3R beta-CuCNS, rhenium dopant on a copper site (Re_{Cu}), 1 in every 8 substituted by HSE06 hybrid DFT => a-axis lattice constant 3.818 angstrom, c lattice constant 16.64 angstrom, ⟨d_NN⟩ at the dopant site 2.005 angstrom, relative variation of the volume per atom -2.297 %